DFT results

Bi₄Ru₂O₁₁ (P1̄, No. 2), calculated at 300 K by r2SCAN -> κ_lat (a axis) 1.9 W/(m K), b-axis lattice thermal conductivity 2.2 W/(m K), c-axis lattice thermal conductivity 1.5 W/(m K)
BaHfN2 (P4/nmm) by r2SCAN -> rms displacement of Ba along c at 298 K 0.091 Å, root-mean-square displacement of barium perpendicular to the c axis at 298 K 0.094 Å, rms displacement of Hf along c at 298 K 0.063 Å, root-mean-square displacement of hafnium perpendicular to the c axis at 298 K 0.059 Å, rms displacement of N along c at 298 K 0.093 Å, root-mean-square displacement of nitrogen perpendicular to the c axis at 298 K 0.090 Å